{"compound": "Sc2Si", "space_group": "P-62m", "method": "r2SCAN meta-GGA", "remark": "doubtful", "electrical resistivity at 300 K [micro-ohm cm]": 119.6}
{"compound": "Sr3Ta2O8", "space_group": "R-3m, No. 166", "method": "DFT-LDA", "formation energy from the elements [eV per atom]": -3.48}